When the (0001) surface of InCu3O2 (R-3m) (9.7 Å film) is calculated with SevenNet-l3i5 (machine-learned potential), the surface energy γ is 0.19 J/m². We ran GGA-PBE on the (110) surface of IrNiSi2 (Pmm2) (4.5 Å film) (remark: doubtful: it includes the strain energy of another functional's geometry) and found that its surface energy γ is 1.09 J/m². We ran GGA-PBEsol on the (11-20) surface of LaYO3 (P3m1) (7.6 Å film) and found that its surface energy γ is 1.15 J/m². We ran DFT-LDA on the (110) surface plane of white tin (Sn) (6.2 Å slab) (remark: doubtful: it includes the strain energy of another functional's geometry) and found that its surface energy γ is 0.81 J/m². Experiment gives Sn (I41/amd) a mean surface energy of 0.68 J/m² (solid at melting point). When the (111) surface of NiSi2 (Fm-3m) (6.2 Å film) is calculated with LDA (VWN) (remark: doubtful: it includes the strain energy of another functional's geometry), the surface energy γ is 1.32 J/m². We ran SevenNet-0 (machine-learned potential) on the Li4AlTaO6 (010) surface (Amm2, No. 38) (10.3 Å slab) and found that its surface energy γ is 0.47 J/m². We ran GGA-PBE on the L12 AlFe3 (111) surface (8.3 Å slab) (remark: doubtful: it includes the strain energy of another functional's geometry) and found that its surface energy γ is 2.05 J/m². We ran rigid-ion Morse (force field) on the ScCu2AlO4 (11-20) surface (P-3m1, No. 164) (6.0 Å slab) and found that its surface energy γ is 1.01 J/m². We ran PET-OMat-S+D3(BJ) (machine-learned potential) on the (001) surface of Na3PS4 (I-43m) (10.4 Å film) and found that its surface energy γ is 0.49 J/m². When the IrPdSi2 (100) surface (Pmn21, No. 31) (7.0 Å slab) is calculated with GGA-PBE (remark: doubtful: it includes the strain energy of another functional's geometry), the surface energy γ is 1.88 J/m². When the Co (001) surface (Fd-3m, No. 227) (7.6 Å slab) is calculated with MEAM (force field), the surface energy γ is 2.06 J/m². Measurements on Co (phase not stated) find a mean surface energy of 2.282 J/m² (high temperature, printed temperature unit doubtful). When the (110) surface of ScNbGa2 (P4/mmm) (10.2 Å film) is calculated with PW91 (remark: doubtful: it includes the strain energy of another functional's geometry), the surface energy γ is 1.12 J/m². We ran GGA-PBEsol on the GeSi4C (010) surface (Imm2, No. 44) (3.6 Å slab) and found that its surface energy γ is 0.99 J/m². We ran PET-MAD-S 1.6 (machine-learned potential) on the InGa3Sb4 (11-20) surface (R3m, No. 160) (8.9 Å slab) and found that its surface energy γ is 0.51 J/m². We ran PET-OMat-S (machine-learned potential) on the (11-20) surface of AgAl (R-3m) (5.9 Å film) and found that its surface energy γ is 0.80 J/m². When the Sc4AlInN6 (010) surface (Cmmm, No. 65) (6.7 Å slab) is calculated with GGA-PBEsol (remark: doubtful: it includes the strain energy of another functional's geometry), the surface energy γ is 1.17 J/m². We ran DFT-LDA on the Cd2ZnSeTe2 (010) surface (Imm2, No. 44) (6.5 Å slab) and found that its surface energy γ is 0.42 J/m². When the (0001) surface of corundum-type Ti2O3 (R-3c) (6.9 Å film) is calculated with GGA-PBEsol, the surface energy γ is 1.84 J/m². When the (100) surface of BaH2 (Pnma) (16.6 Å film) is calculated with MACE-MPA-0 (machine-learned potential), the surface energy γ is 0.44 J/m². We ran GGA-PBE on the CdMgTe2 (11-20) surface (P3m1, No. 156) (4.6 Å slab) and found that its surface energy γ is 0.20 J/m². When the alpha-ZrSi (100) surface (3.5 Å slab) is calculated with MACE-MPA-0 (machine-learned potential), the surface energy γ is 2.19 J/m². When the (100) surface of chalcostibite CuSbS2 (Pnma) (6.0 Å film) is calculated with r²SCAN, the surface energy γ is 0.47 J/m². When the FeB (001) surface (Pnma, No. 62) (5.9 Å slab) is calculated with GGA-PBE (remark: doubtful: it includes the strain energy of another functional's geometry), the surface energy γ is 2.68 J/m². We ran SevenNet-l3i5 (machine-learned potential) on the (010) surface of LiNO2 (Imm2) (12.9 Å film) and found that its surface energy γ is 0.21 J/m².